{"compound": "Cu₂CdSnTe₃Se", "space_group": "Cm", "method": "r²SCAN+rVV10", "average vibrational frequency of the copper atoms [cm⁻¹]": 121, "average vibrational frequency of the cadmium atoms [cm⁻¹]": 96, "average vibrational frequency of the tin atoms [cm⁻¹]": 130, "average vibrational frequency of the tellurium atoms [cm⁻¹]": 114, "average vibrational frequency of the selenium atoms [cm⁻¹]": 148}
{"compound": "GdOF", "space_group": "R-3m", "system": "at 600 K", "method": "r2SCAN", "lattice thermal conductivity along the a axis within a single 100 nm grain [W/(m·K)]": 3.1, "intragranular κ_lat along the b axis (grain size 100 nm) [W/(m·K)]": 3.1, "grain-interior phonon thermal conductivity parallel to c at 100 nm grain size [W/(m·K)]": 2.1}
{"compound": "AgPF₆", "space_group": "Fm3̄m", "system": "conduction-band electrons", "method": "r²SCAN + SOC", "Seebeck coefficient at 900 K and a carrier concentration of 1e+18 cm⁻³ [uV/K]": -580, "Seebeck coefficient at 900 K and a carrier concentration of 1e+19 cm⁻³ [uV/K]": -383, "Seebeck coefficient at 900 K and a carrier concentration of 1e+20 cm⁻³ [uV/K]": -194}
{"compound": "silver bismuth fluoride (AgBi₂F₈)", "space_group": "C2/m", "method": "r2SCAN", "remark": "has imaginary modes", "min. phonon freq. (imag. as negative) [cm⁻¹]": -50, "max. phonon frequency [cm⁻¹]": 438, "highest zone-centre LO frequency [cm⁻¹]": 438}
{"compound": "Mg(IO3)2", "space_group": "P21", "system": "at 300 K", "method": "r2SCAN", "force from third-order IFCs as % of that from second-order IFCs at classical thermal displacements": 16, "4ph percentage of the scattering rate of heat-carrying modes": 8, "wave-like tunneling share of κL in percent": 11}
{"compound": "aluminum chromium vanadium oxide (AlCrV₂O₆)", "space_group": "R3", "method": "r²SCAN+U", "max. phonon frequency [cm⁻¹]": 729, "highest zone-centre LO frequency [cm⁻¹]": 712, "average phonon frequency [cm⁻¹]": 415, "TD derived from the average phonon frequency [K]": 795, "width of the widest forbidden frequency range between phonon bands [cm⁻¹]": 7, "zero-point energy correction [meV/atom]": 77.1}
{"compound": "ZnSnSbP", "space_group": "I2₁2₁2₁", "method": "r²SCAN+rVV10", "rms vibrational amplitude of Zn in the a direction at 298 K [Å]": 0.116, "square root of the b-axis mean-square displacement of Zn at 298 K [Å]": 0.115, "rms thermal displacement of Zn atoms parallel to c at 298 K [Å]": 0.113, "rms vibrational amplitude of Sn in the a direction at 298 K [Å]": 0.102, "square root of the b-axis mean-square displacement of Sn at 298 K [Å]": 0.101, "rms thermal displacement of Sn atoms parallel to c at 298 K [Å]": 0.099}
{"compound": "KCrP₂S₇", "space_group": "C2", "method": "r²SCAN and HSE06", "wavenumber of the highest-lying longitudinal polar phonon [cm⁻¹]": 628}